Computed values

PbHfS3 (lead hafnium sulfide) in No. 167
functional: HSE06
calculated density: 6.913 g/cm³
average nearest-neighbour interatomic distance: 2.586 Å
length of lattice vector a: 6.979 Å
c-axis lattice parameter: 16.47 Å
shortest distance between lead and a neighbouring atom: 2.879 Å
measured: PbHfS3 (orthorhombic, Pnma): density = 6.84 g/cm³ (X-ray density)